First-principles data

Calculations on an Ag_Zn center (12-fold site) in BaSi2Zn6 (P4/mmm) (1 of 24 replaced) with optPBE-vdW (remark: doubtful) yield a D(E) averaged from about 0.4 eV below to about 0.4 eV above E_F of 0.258 states/eV per atom.
With r2SCAN meta-GGA, we obtain for a Cd_Mg center in CoMg4 (I4/m) (1 of 20 replaced) a D(E) averaged from about 0.4 eV below to about 0.4 eV above E_F of 0.433 states/eV per atom.
Calculations on a Sn_Cu center in Ba2CuO3 (Immm) (1 of 5 replaced) with r2SCAN meta-GGA yield a D(E) averaged from about 0.4 eV below to about 0.4 eV above E_F of 0.141 states/eV per atom.
Calculations on a neutral Sn_Hf center in HfPdSn (P63mc) (36-atom supercell) with HSE12 yield a D(E) averaged from about 0.4 eV below to about 0.4 eV above E_F of 0.170 states/eV per atom.
With r2SCAN+rVV10, we obtain for a neutral V_Ni center in Ni4PdPt (F-43m) (24-atom supercell) a D(E) averaged from about 0.4 eV below to about 0.4 eV above E_F of 1.118 states/eV per atom, a degree of spin polarisation around E_F of -75.36 %, a M_tot per cell of 14.24 Bohr magnetons and a largest single-site spin moment (m_max) of 0.974 Bohr magnetons.
Calculations on an O_N center (site 2 of 4) in ordered Hf0.125Ti0.875N (C2/m) (12.5% O doping) with r2SCAN meta-GGA yield a D(E) averaged from about 0.4 eV below to about 0.4 eV above E_F of 0.412 states/eV per atom.
With r2SCAN meta-GGA, we obtain for a neutral Al_Ag center in AgAl3Cu4 (Pmma) (32-atom supercell) a D(E) averaged from about 0.4 eV below to about 0.4 eV above E_F of 0.201 states/eV per atom.
Calculations on a Li_Mg center in LaMg2Pt (Cmcm) (1 of 12 replaced) with DFT (PBEsol) yield a D(E) averaged from about 0.4 eV below to about 0.4 eV above E_F of 0.579 states/eV per atom.
Calculations on a neutral V_Lu center (3-fold site) in Lu5Rh3 (P63/mcm) (32-atom supercell) with OFR2 yield a D(E) averaged from about 0.4 eV below to about 0.4 eV above E_F of 0.629 states/eV per atom.
With OFR2, we obtain for Bi2La3S (P-3m1) a D(E) averaged from about 0.4 eV below to about 0.4 eV above E_F of 0.372 states/eV per atom.
With HISS, we obtain for ordered Hf0.5Zr0.5C (P-3m1) a D(E) averaged from about 0.4 eV below to about 0.4 eV above E_F of 0.095 states/eV per atom.
With r2SCAN meta-GGA, we obtain for As3Sr (C2/m) a D(E) averaged from about 0.4 eV below to about 0.4 eV above E_F of 0.085 states/eV per atom.